Calculated properties

Co3FeNi2P4 (Pm, #6) by PBEsol => net magnetic moment 0.06 μB/atom
ε-FeSi, Ge substitutional on Si (GeSi), 1/16 substitution by PBE => theoretical gap between filled and empty levels 0.144 eV
Ga2Al2P3Cl3, (100) film, about 10 Å thick (on the ordered crystal's own axes), with Sb for the outermost P by HSE06@PBE => ionization energy 5.40 eV
zinc-blende GaAs (F-43m), (110) surface, 14.1 Å film by HSE06@PBE => ionization energy 5.25 eV; vs expt.: ionisation energy 5.4 eV (single crystal, (110) face, cleaved surface, photoelectric yield spectra)
1T-SnSe2 (P-3m1, #164), nanosheet, layer count 2 by PBE+D3(BJ) => electron affinity 5.28 eV; vs expt.: SnSe2 (P-3m1): electron affinity 5.18 eV (n-type)
RuCoAl2 (P21, #4) by PET-OMat-S (machine-learned potential) => lowest optical phonon at the zone centre (negative if imaginary) 100.9 cm⁻¹
Ca2Si (Fm-3m), (111) surface, 16.6 Å film by r2SCAN => mean distance to the nearest neighbour 3.098 Å, distance between the film's outermost nuclei 14.43 Å, shortest distance between two atoms 3.087 Å
Hf2Se3S, sheet by LDA => ionization energy 5.76 eV
Li2ZnGeO4 (Pc, #7), N substitutional on O (NO) (site 3 of 4), 6.25% N doping by PBE => net spin moment of the cell 1 μB, largest spin moment on one atom 0.277 μB
Ta2Mo2S5Se3 (Pm) by LDA (remark: doubtful) => density of states within about 0.4 eV of the Fermi level 0.445 states/eV per atom
Pd5Cu2 (C2/m) by PET-OMat-S (machine-learned potential) => bulk modulus 154 GPa
Al2Pd3 (I4/mmm, #139), (110) facet, 8.7-Å-thick slab by r2SCAN (remark: doubtful) => density of states within about 0.2 eV of the Fermi level 0.303 states/eV per atom
WMoS3Se (P3m1, #156), neutral missing Se atom (VSe), pure-element reservoirs, 24-atom supercell by PBE (remark: doubtful: it includes the strain energy of another functional's geometry) => formation energy 2.12 eV
VMoNi4 (C2/m, #12) by PET-OMat-S (machine-learned potential) => bulk modulus 212 GPa
L12 PtAu3 (Pm-3m), (111) surface, 4.7 Å film by PBEsol => work function 5.62 eV
TlAlF4 (I4/mcm, #140), neutral missing F atom (VF) (2-fold site), pure-element reservoirs, 24-atom supercell by PBEsol => formation energy 6.59 eV